Simulation summary

formula, space group, theory, volume [Å^3/atom]
Ga2MoO6, "Pbcn, No. 60", r2SCAN meta-GGA, 11.1